## Ba(AsF6)2 (space group P1), valence-band holes
r2SCAN+SOC results
remark: The holes are so heavy that they may hop rather than move in bands, which the calculation assumes
Seebeck coefficient at 600 K (doping 1e+18 per cm³): 868 μV/K
Seebeck coefficient at 600 K (doping 1e+19 per cm³): 670 μV/K
Seebeck coefficient at 600 K (doping 1e+20 per cm³): 471 μV/K
Seebeck coefficient at 600 K (doping 1e+21 per cm³): 272 μV/K

## K3Ag3As2 (space group R-3m), valence-band holes
r2SCAN+SOC results
Seebeck coefficient at 600 K (doping 1e+18 per cm³): 618 μV/K
Seebeck coefficient at 600 K (doping 1e+19 per cm³): 422 μV/K
Seebeck coefficient at 600 K (doping 1e+20 per cm³): 245 μV/K
Seebeck coefficient at 600 K (doping 1e+21 per cm³): 126 μV/K